Calculated properties

## otherwise H-covered Si(110), band of the bend of SiH bonded to three Si (4 modes per cell) at the reacting site before the step SiH3* → SiH* + H2(g) (at two bonded surface atoms (Ge-SiH3 and Ge-H)), 1.3 nm² cell
r2SCAN+rVV10 results
harmonic wavenumber (intensity-weighted mean): 629 cm-1
harmonic wavenumber with D in place of H: 470 cm-1

## amorphous SiO2 with 4.1 Si-CH3 per nm², band of the symmetric Si-C stretch of CH3 bonded to Si (mixed with the rock of CH3 bonded to Si; motion of the slab's own bonds; one mode per cell), cell covering 1.5 square nanometres
rev-vdW-DF2 results
remark: such values missed their lab check in r2SCAN+rVV10; one small patch, and a learned potential made the glass; less sure, as it couples to atoms that were held
harmonic wavenumber: 673 cm-1

## baddeleyite-type HfO2, hydrogen at an interstitial site (H_i), charge +1, C1 symmetry, local vibrational mode: the 2nd highest of 2, a bend or wag of H across its bond to O
r²SCAN results
harmonic wavenumber: 956 cm-1
harmonic wavenumber (¹⁸O in place of ¹⁶O at an O 0.98 Å from the defect's H): 953 cm-1

## bare Ru(0001), band of the symmetric B-Cl stretch of Cl bonded to B and Ru (mixed with the motion of the slab's own bonds; skeletal bend at Ru bonded to B, Cl and 9 Ru; one mode per cell) at the reacting site after the step BCl3 → BCl2* + Cl*, 1.0 nm² cell
r2SCAN+rVV10 results
remark: such values missed their lab check in r2SCAN+rVV10; the product may have lower forms
harmonic wavenumber: 306 cm-1

## GaN, missing nitrogen atom neighboring hydrogen at an interstitial site (v_N–H_i), charge 0, Cs symmetry, local vibrational mode: the highest of 3, an asymmetric Ga-H-Ga stretch
RPBE at r2SCAN's lattice results
remark: rough, as the stretch pulls hard on its neighbours
harmonic wavenumber: 1790 cm-1

## 4H-SiC in P63mc, Si on C's site next to a vacancy of C, 4H polytype, charge +2, C1 symmetry, local vibrational mode: the highest of 2, in a phonon gap
HSE06 at r2SCAN's lattice results
remark: its lab check passed, but had no case like this
harmonic wavenumber: 671 cm-1

## NH2/H-terminated AlN(10-10) (one NH2 on each surface Al, one H on each surface N), gain peak (mostly the scissor of NH2 bonded to Al) in the infrared difference spectrum (after less before, reacting groups only, field normal to the surface, 20 cm-1 line width) of the step N-H* + MoO2Cl2 → N-MoO2Cl* + HCl, cell covering 0.9 square nanometres
r2SCAN+rVV10 results
remark: the product may have lower forms
harmonic wavenumber: 1574 cm-1

## (0001) surface of β-Si3N4 bearing 6.0 NH2 and 6.0 NH per square nanometer, band of the wag of NH2 bonded to Hf and Si (one mode per cell) at the reacting site after the step N-H* + Hf(NEtMe)4 → N-Hf(NEtMe)3* + HNEtMe, cell covering 1.5 square nanometres
rev-vdW-DF2 results
remark: such values missed their lab check in r2SCAN+rVV10; the product may have lower forms
harmonic wavenumber: 821 cm-1

## H-passivated Si0.5Ge0.5(100)-2×1 surface with one H atom per dimer atom, band of the Ge-H stretch of GeH bonded to Ge and two Si (one mode per cell) at the reacting site after the step Si-H* + MoO2Cl2 → Si-MoO2Cl* + HCl, cell covering 1.2 square nanometres
r2SCAN+rVV10 results
remark: one random arrangement of the alloy; the product may have lower forms
harmonic wavenumber: 2099 cm-1
anharmonic wavenumber (Morse estimate): 2020 cm-1
harmonic wavenumber with D in place of H: 1494 cm-1

## Ge, carbon at an interstitial site (C_i), at the measured lattice, charge +1, C2v symmetry, local vibrational mode: the highest of 2, mainly a stretch of Ge-C
GGA-PBEsol results
harmonic wavenumber (64-site cell, one k-point): 719 cm-1

## monoclinic Ga2O3, substitutional carbon impurity at the oxygen site neighboring a substitutional magnesium impurity at the gallium site (C_O–Mg_Ga), charge +2, at a 6-fold site of Ga and a 3-fold site of O, C1 symmetry, local vibrational mode: the highest of 2, mainly a stretch of O-C
r²SCAN results
remark: its lab check passed, but had no case like this
harmonic wavenumber: 1094 cm-1
harmonic wavenumber (¹³C in place of ¹²C at the defect's C): 1066 cm-1
harmonic wavenumber (¹⁸O in place of ¹⁶O at an O 1.38 Å from the defect's C): 1078 cm-1

## hydroxylated α-Al2O3(0001) surface with 15.3 bridging OH groups per nm², band of the O-H stretch of OH bonded to two Al (the higher in wavenumber of 2 such; 3 modes per cell) at the reacting site before the step O-H* + MoCl5 → O-MoCl4* + HCl, cell covering 1.4 square nanometres
rev-vdW-DF2 results
remark: such values missed their lab check in r2SCAN+rVV10
harmonic wavenumber (intensity-weighted mean): 3732 cm-1